{"compound": "PdSe", "space_group": "Fm3̄m", "method": "SCAN", "density of states within about 0.2 eV of the Fermi level [states/eV per atom]": 0.557, "mean Fermi velocity [10⁵ m/s]": 9.633}
{"compound": "PbGe", "space_group": "F4̄3m", "system": "+2.25% biaxial strain in the (110) plane", "method": "LDA", "density of states within about 0.2 eV of the Fermi level [states/eV per atom]": 0.209, "mean Fermi velocity [10⁵ m/s]": 7.350}
{"compound": "Ge₂SiC", "space_group": "Cm", "system": "+3% uniaxial strain along [001]", "method": "r²SCAN", "density of states within about 0.2 eV of the Fermi level [states/eV per atom]": 0.077, "energy relative to the unstrained cell [meV/atom]": 9.709, "uniaxial stress, positive in tension [GPa]": 6.091}
{"compound": "CoNi₂Si₆", "space_group": "Immm", "system": "-1% biaxial strain in the (001) plane", "method": "PBE", "density of states within about 0.2 eV of the Fermi level [states/eV per atom]": 0.142}
{"compound": "MnO", "space_group": "C2/m", "method": "LDA", "density of states within about 0.2 eV of the Fermi level [states/eV per atom]": 0.574, "spin polarisation near the Fermi level [%]": 56.75, "largest spin moment on one atom [μB]": 3.281, "experiment": "MnO (Fm-3m): ordered moment 4.58 μB (for Mn)"}
{"compound": "Ti₂SiGe", "space_group": "P2/m", "system": "-3.6% uniaxial strain along [100]", "method": "PBEsol", "density of states within about 0.2 eV of the Fermi level [states/eV per atom]": 0.538, "energy relative to the unstrained cell [meV/atom]": 10.81, "uniaxial stress, positive in tension [GPa]": -6.447}
{"compound": "Zr2V2WRe", "space_group": "C2/m", "method": "PBE", "density of states within about 0.2 eV of the Fermi level [states/eV per atom]": 0.821}
{"compound": "Mg₂CuGeO₄", "space_group": "Cm", "system": "-0.75% uniaxial strain along [001]", "method": "LDA", "density of states within about 0.2 eV of the Fermi level [states/eV per atom]": 0.316}